First-principles data

| formula | method | interfacial energy σ [J/m²] |
|---|---|---|
| Sc3Si5/zinc sulfide (110) Schottky contact | r²SCAN | -0.00188 |